{"compound": "Ta(NH2)(HI)I3/ε-TaN(10-11) (N-terminated surface)", "method": "rev-vdW-DF2", "remark": "some starts fell apart, so it may be short-lived", "Ta–N bond distance in the adsorbate [angstrom]": 2.15, "N–H bond distance in the adsorbate [angstrom]": 1.03}
{"compound": "gas-phase dissociative ionization e⁻ + MoCl(PMe3)2 → Mo(PMe3)2⁺ + Cl + 2 e⁻", "method": "PBE0-D3(BJ)//ωB97X-D3(BJ)", "remark": "not checked against measurements", "thermodynamic threshold (T = 0 K) [eV]": 8.82}